Calculated properties

GdYN2 (P-6m2) by AM05+U (remark: doubtful: the gap is so narrow that the bands may be inverted) => orientationally averaged effective hole mass (harmonic average) 0.325 m_e